DFT results

We ran r2SCAN on trigonal TiV2CN2 (#156) (remark: doubtful: the cells may be in different spin or electronic states, so their differences needn't come from the stated change) and found that its mean density of states in a window of roughly ±0.2 eV centred on EF is 0.462 states/eV per atom.

We ran r2SCAN on tetragonal Ca4La4IrRu (#139) (+0.5% (001) biaxial strain) and found that its mean density of states in a window of roughly ±0.2 eV centred on EF is 0.791 states/eV per atom, its E_strained − E_unstrained is 0.470 meV atom⁻¹ and its mean biaxial stress (tension positive) is 0.418 GPa.